Calculated properties

crystal	case	theory	root-mean-square displacement of Ho along one axis at 298 K by r2SCAN [Å]
cubic Ho2Ge2O7	element: Ho	r²SCAN, harmonic	0.069